Simulation summary

the gas-phase ligand exchange SiF3CH2CH3 + Zn(C2H5)2 → SiF2(CH2CH3)2 + Zn(C2H5)F by PBE0-D3(BJ)//ωB97X-D3(BJ) (remark: not checked against measurements) -> ΔH‡(298 K) relative to separated reactants on the singlet surface 100.6 kJ mol⁻¹
hydroxylated (101) face of α-cristobalite (SiO2) bearing 4.9 Q³ silanols per nm², etch step (*O)SnF3 + HF(g) → *OH + SnF4(g) (HF breaking the last Sn-O back bond; once the site has reacted with 2 HF; Sn in place of the reacting Si atom; the site also has a dative bond to *OH), simulation cell of 1.63 nm² by HSE06-D3(BJ)//r2SCAN+rVV10 (remark: not checked against measurements) -> pre-reaction adsorption energy (negative = favorable) -0.63 eV, E_rxn (non-interacting products minus non-interacting reactants) 1.05 eV, overall reaction energy at the best site identified (reactants and products both separated) 0.96 eV, energy of the adsorbed products relative to the separated reactants -0.01 eV, desorption energy of the gas-phase product 1.06 eV
gas-phase abstraction Rh(EtCp)(chd) + CH3 → Rh(cyclo[CH2CHCHCHCHCH])(EtCp) + CH4, chd: 1,3-cyclohexadiene by ωB97M-V//ωB97X-D3(BJ) (remark: this method missed its lab check on activation energies) -> activation enthalpy at 298 K relative to the separated reactants on the doublet surface 31.2 kJ mol⁻¹
amorphous SnO2, reaction Sn-O + NH3 → Sn-NH2 + H-O of one molecule with one Sn-O bond, at one 2.05 Å bond picked for a low transition state, with the attacked Sn bonded to 5 O, and the leaving O to 3 Sn at angles of 106° and 126° to the bond by r2SCAN+rVV10 (remark: a learned potential made the glass; other bonds change too; the attacked bond doesn't fully break) -> zero-point energy correction to the transition-state energy relative to the free gas and the empty glass 0.04 eV, ΔZPE of reaction (vs. free molecule + bare glass) 0.14 eV
reaction H2* → 2 H* on Al-terminated D023-ZrAl3(110) by r2SCAN+rVV10//rev-vdW-DF2 (remark: not checked against measurements) -> reaction energy with each species adsorbed separately -0.60 eV
amorphous Si3N4 surface bearing 4.3 fluorine atoms and 4.3 NH groups per square nanometer, etch step (*N)2(*NH)SiF + HF(g) + HF(g) → (*N)(*NH)SiF2 + *NH + HF(g) (HF breaking the Si-N back bond (to *N), with a second HF as the proton's relay), central Si with r(Si–F) = 1.59 Å and r(Si–N) = 1.69, 1.80, 1.84 Å before reaction, scissile bond 1.80 Å, A_cell = 1.16 nm² by rev-vdW-DF2//r2SCAN+rVV10 (remark: not checked against measurements; its edge-sharing tetrahedra may be unusually reactive; one patch of a glass that a learned potential made; one site of one small amorphous model; the surface is metastable, as it has a lower form) -> energy of the adsorbed products relative to the separated reactants -0.57 eV
surface-hydroxylated m-HfO2(-111) (2.3 OH_t and 2.3 OH_br per nm²), C atom (in C7H12NOZr; bonded to H, 2 C and Zr; one of 5 alike) of the adsorbed product of the step O-Zr(C5H5)(NMe2)2* + H2O → O-Zr(C5H5)(NMe2)(OH)* + HNMe2 (earlier: ZrCp(NMe2)3 binds at O-H and loses NMe2 as HNMe2), 0.76 nm⁻² coverage by r2SCAN ΔSCF on r2SCAN+rVV10 geometries (remark: its lab check passed, but had no case like this; the product may have lower forms) -> C 1s binding energy (referenced to the vacuum level of the adsorbate-free surface, calibrated to one measured line) 289.88 eV
rutile (titanium(IV) oxide), titanium-site technetium, charge +2, spin 1/2, about C2 symmetry, nucleus: O with 1 Tc at 1.89 Å and 2 Ti at 2.04 to 2.07 Å, 1.89 Å from the atom with the most spin, mean of 4 alike by hybrid DFT (HSE06) -> ¹⁷O hyperfine coupling (Axx + Ayy + Azz)/3 -0.06 MHz, anisotropic ¹⁷O hyperfine coupling constant b (A∥ = a + 2b) -11.1 MHz, quadrupolar coupling constant χ of oxygen-17 -2.56 MHz, electric field gradient asymmetry parameter 0.31, Voronoi spin population of the atom 0.047 electrons, p-projected spin magnetization within the atom's PAW sphere 0.028 electrons
In-Ga-Zn oxide (amorphous, 1:3:6 metal atomic ratio), O atom (of a hydroxyl; neighbours Zn at 1.96 Å (which has 4 O), In at 2.03 Å (4 O); H at 0.993 Å; 0.99 Å from the defect) at interstitial H (charge +1; as a hydroxyl; nearest metals Zn at 2.5 Å, Ga at 2.7 Å, In at 2.8 Å, Zn at 3.0 Å and Zn at 3.1 Å) by r2SCAN with a full core hole (remark: such values missed their lab check; a learned potential made the glass) -> O K-edge XAS onset shift vs. the same atom in the defect-free structure 1.64 eV, O K-edge XAS centroid shift vs. the same atom in the defect-free structure 1.29 eV
HfZrO4 (hafnium zirconate) (space group No. 7), pair made of hafnium-site strontium and the oxygen vacancy, polar orthorhombic phase, Hf and Zr in alternate (001) planes, charge -1, spin 1/2, on the O site with 2 Hf and 1 Zr at a mean 2.11 Å, about C1 symmetry, nucleus: Sr with 7 O at 2.33 to 2.89 Å, part of the defect, 3.67 Å from the atom with the most spin by r2SCAN on HSE06 geometries (remark: the sign means little, as η is near 1) -> electric quadrupole coupling constant of strontium-87 72.1 MHz
gaseous ScCl3(OMe2), name: trichloro(dimethyl ether)scandium by G0W0@ωB97X-D3(BJ)//ωB97X-D3(BJ) (remark: not checked against measurements) -> binding energy of occupied level 7, counted from the highest, with levels of like energy grouped 14.7 eV, binding energy of occupied level 8, counted from the highest, with levels of like energy grouped 15.4 eV, binding energy of occupied level 9, counted from the highest, with levels of like energy grouped 15.9 eV, binding energy of occupied level 10, counted from the highest, with levels of like energy grouped 18.1 eV, binding energy of occupied level 11, counted from the highest, with levels of like energy grouped 18.3 eV, binding energy of occupied level 12, counted from the highest, with levels of like energy grouped 23.1 eV
amorphous In-Ga-Zn oxide (In:Ga:Zn = 3:1:1), In atom (bonded to 5 O; 3.69 Å from the defect) at an O vacancy (charge 0; the missing O was bonded to 2 In and 2 Zn; nearest metals Zn at 1.4 Å, Zn at 1.5 Å, In at 2.4 Å, In at 2.6 Å and Zn at 3.6 Å) by LAK on r2SCAN geometries (remark: such values missed their lab check, which had only other elements; a learned potential made the glass) -> ¹¹⁵In nuclear quadrupole coupling constant (C_Q) -214 MHz
gas-phase oxidative addition Cu(hfac) + HI → CuH(hfac)I, hfac: hexafluoroacetylacetonate by r2SCAN-D4 on a saddle from the learned potential OrbMol-v2 (remark: not checked against measurements; DFT didn't confirm this saddle) -> E(TS) − E(separated reactants), triplet path 111.5 kJ mol⁻¹
Ni(CO)3* on Al-terminated NiAl(100) by rev-vdW-DF2 (remark: some starts fell apart, so it may be short-lived) -> q_ads (Bader) -1.83 e, adsorption-induced work function change at a coverage of one adsorbate per 1.0 nm² 0.70 eV, highest harmonic wavenumber of the adsorbate 2001 cm-1
4H-carborundum, pair made of carbon-site fluorine and silicon-site scandium, 4H polytype, 0 charge state, at the C site with 4 Si neighbors at 1.89 Å and the Si site with 4 C neighbors at 1.89–1.90 Å by DFT (r2SCAN) (remark: such values missed their lab check; the frozen core may make Si's shifts 10 to 20% too large) -> silicon 2p initial-state core-level shift (CLS) in binding energy with respect to the pristine crystal, for the one atom with the lower value among 2 inequivalent types 2.5 Å from the center of the defect 0.15 eV, Si 2p BE shift vs. defect-free bulk in the initial-state approximation (single atom 2.5 Å from the defect centre, higher-valued of 2 environments at this distance) 0.79 eV, Si 2p EB(defective) − EB(pristine) in the initial-state picture for an atom 2.6 Å from the defect centre 0.16 eV, Si 2p binding-energy shift from the defect-free crystal in the initial-state approximation (average of 2 atoms 3.3 Å from the defect center) -0.11 eV, Si 2p EB(defective) − EB(pristine) in the initial-state picture for an atom 3.5 Å from the defect centre -0.15 eV
the aqueous equilibrium [Zn(H2O)6]²⁺ + C4H13N3 ⇌ [Zn(C4H13N3)(H2O)3]²⁺ + 3 H2O, ligand, in any protonation state: diethylenetriamine by r2SCAN-D4/SMD//B3LYP-D4 with 12 explicit outer waters (remark: the same calculation in ωB97M-V/SMD missed its lab check; the method's mean absolute error on like measurements is 2.9 log units) -> log10 of the complex formation constant at 25 °C 10.5